Computed values

According to r2SCAN on r2SCAN+rVV10 geometries, a surface W atom (bonded to 2 O and 10 W; 1.1 Å below the surface's top heavy atom; one of 8 alike) of W(110)-(2×1) with 0.5 ML of O in threefold hollow sites has an atoms-in-molecules (AIM) charge on W in the ground state of 0.63 e and a Bader charge on W in the core-hole state, including the charge of the hole of 0.09 e.